First-principles data

| crystal | case | theory | remark | infrared intensity (per cell, field normal to the surface) [km/mol] |
|---|---|---|---|---|
| α-cristobalite SiO2(101) with 4.9 single silanols per nm² | band of the Si-O stretch of OH bonded to Si (mixed with the bend of OH bonded to Si; motion of the slab's own bonds; the lower in wavenumber of 2 such; one mode per cell) at the reacting site after the step O-HfCl3* + iPrOH → O-HfCl2(OiPr)* + HCl (earlier: HfCl4 binds at O-H and loses Cl as HCl), 1.6 nm² cell | r2SCAN+rVV10 | not checked against measurements; the product may have lower forms | 73 |